First-principles data

Within CHGNet 0.3.0 (machine-learned potential), orthorhombic Ba1 Ni1 O3 Sr1 (#44) is found to have a lowest optical phonon at the zone centre (negative if imaginary) of 72.88 cm⁻¹. orthorhombic Ge1 W1 Zr1 (#46) was studied in PET-OMAD-S (machine-learned potential), where its lowest optical phonon at the zone centre (negative if imaginary) equals 86.00 cm⁻¹. zinc-blende CdS (#216) (+3% biaxial strain in the (001) plane) was studied in GGA-PBE, where its lowest optical phonon at the zone centre (negative if imaginary) equals 201.1 cm⁻¹. Within r2SCAN meta-GGA, WC-type NbN (+0.5% uniaxial strain along [0001]) is found to have a lowest optical phonon at the zone centre (negative if imaginary) of 516.8 cm⁻¹. BaHfS3 (P63/mmc) was studied in MACE-MPA-0 (machine-learned potential), where its lowest optical phonon at the zone centre (negative if imaginary) equals -64.51 cm⁻¹. hexagonal Ba1 S1 (#194) (started as wurtzite) was studied in GGA-PBEsol, where its lowest optical phonon at the zone centre (negative if imaginary) equals 62.92 cm⁻¹, its mean electronic relative permittivity equals 3.967, its long-wavelength refractive index (mean over directions) equals 1.992 and its birefringence (extraordinary less ordinary index) equals 0.129. When Ba1 S1 (B1, rock salt, Fm-3m) is measured, the refractive index is 2.155 (at 589 nm). When Ba1 S1 (rock-salt, Fm-3m) is measured, the electronic permittivity is 4.64. trigonal Ag1 La1 O1 Te1 (#156) was studied in GGA-PBEsol, where its lowest optical phonon at the zone centre (negative if imaginary) equals 51.46 cm⁻¹. CaCl2-type CaBr2 (#58) was studied in MACE-MPA-0 (machine-learned potential) (remark: doubtful), where its lowest optical phonon at the zone centre (negative if imaginary) equals 15.58 cm⁻¹. Within GGA-PBEsol, a two-dimensional crystal of Te2 Zr1 (-0.5% uniaxial strain along a shortest lattice vector) is found to have a lowest optical phonon at the zone centre (negative if imaginary) of 98.08 cm⁻¹. tetragonal BaTiO3 (#99) was studied in GGA-PBE, where its lowest optical phonon at the zone centre (negative if imaginary) equals -132.8 cm⁻¹. Within PET-OMat-S (machine-learned potential), tetragonal Be1 Ge1 P2 (#122) is found to have a lowest optical phonon at the zone centre (negative if imaginary) of 135.9 cm⁻¹. rhombohedral N2 Ru1 Zr1 (#166) (-1% biaxial strain in the (0001) plane) was studied in PET-OMAD-S+D3(BJ) (machine-learned potential), where its lowest optical phonon at the zone centre (negative if imaginary) equals 111.4 cm⁻¹. trigonal Cd1 Pb1 Se1 Te1 (#156) was studied in MACE-MPA-0 (machine-learned potential), where its lowest optical phonon at the zone centre (negative if imaginary) equals 15.67 cm⁻¹. Within PET-OMat-S (machine-learned potential), trigonal Hg1 Se1 Sn2 Te2 (#156) is found to have a lowest optical phonon at the zone centre (negative if imaginary) of 34.94 cm⁻¹. Within GGA-PBE, a two-dimensional crystal of B1 N1 (-1% biaxial strain in its plane) is found to have a lowest optical phonon at the zone centre (negative if imaginary) of 797.7 cm⁻¹. rhombohedral Fe1 Ni3 Si4 (#146) was studied in SevenNet-l3i5 (machine-learned potential), where its lowest optical phonon at the zone centre (negative if imaginary) equals 124.3 cm⁻¹. zinc-blende ZnS (-0.5% biaxial strain in the (001) plane) was studied in CHGNet 0.3.0 (machine-learned potential), where its lowest optical phonon at the zone centre (negative if imaginary) equals 234.3 cm⁻¹. Within rigid-ion Morse (force field), cuprite (Cu2O) (+3% uniaxial strain along [111]) is found to have a lowest optical phonon at the zone centre (negative if imaginary) of -28.67 cm⁻¹. orthorhombic In1 O4 Ta1 (#65) (-2% biaxial strain in the (100) plane) was studied in GGA-PBE, where its lowest optical phonon at the zone centre (negative if imaginary) equals 80.07 cm⁻¹, its mean electronic relative permittivity equals 4.981 and its long-wavelength refractive index (mean over directions) equals 2.232. orthorhombic Al2 Sn1 Zr1 (#25) was studied in GGA-PBE, where its lowest optical phonon at the zone centre (negative if imaginary) equals 46.20 cm⁻¹. Sr2Ag2CTe (P-6m2) was studied in PET-OMat-S (machine-learned potential), where its lowest optical phonon at the zone centre (negative if imaginary) equals -65.33 cm⁻¹. trigonal Co2 Fe3 Pt1 (#164) was studied in PET-OMat-S (machine-learned potential), where its lowest optical phonon at the zone centre (negative if imaginary) equals 110.2 cm⁻¹. hexagonal ordered TaAs0.5P0.5 (#187) (+3% uniaxial strain along [11-20], other dimensions held) was studied in GGA-PBEsol, where its lowest optical phonon at the zone centre (negative if imaginary) equals 147.6 cm⁻¹. Within PET-OMat-S (machine-learned potential), monoclinic Co1 Pt2 Ru1 Si8 (#10) is found to have a lowest optical phonon at the zone centre (negative if imaginary) of 67.22 cm⁻¹. Within GGA-PBEsol, InGaS2 (Pmn21) (on the lattice of InGaSe2) is found to have a lowest optical phonon at the zone centre (negative if imaginary) of 54.16 cm⁻¹, a mean electronic relative permittivity of 9.445 and a long-wavelength refractive index (mean over directions) of 3.073. Within GGA-PBEsol, rhombohedral Co3 Ge1 Ir1 Si3 (#146) (at 6 GPa) is found to have a lowest optical phonon at the zone centre (negative if imaginary) of 149.9 cm⁻¹. Within PET-OMat-S (machine-learned potential), trigonal Cd1 Ge1 N1 P1 (#156) is found to have a lowest optical phonon at the zone centre (negative if imaginary) of 73.67 cm⁻¹. trigonal Al1 As2 In5 P4 (#156) was studied in GFN1-xTB (tight binding), where its lowest optical phonon at the zone centre (negative if imaginary) equals 23.12 cm⁻¹. ZrO2 (Fm-3m) (on the lattice of CeO2) was studied in GGA-PBE, where its lowest optical phonon at the zone centre (negative if imaginary) equals -177.4 cm⁻¹. hexagonal Mo1 N2 Zr1 (#187) was studied in WC, where its lowest optical phonon at the zone centre (negative if imaginary) equals 129.8 cm⁻¹. Within MACE-MPA-0 (machine-learned potential), tetragonal Al1 Ba2 Nb1 O6 (#123) is found to have a lowest optical phonon at the zone centre (negative if imaginary) of 61.05 cm⁻¹. Within PET-OMat-S (machine-learned potential), rhombohedral ordered AlP0.6As0.4 (#160) is found to have a lowest optical phonon at the zone centre (negative if imaginary) of 55.60 cm⁻¹.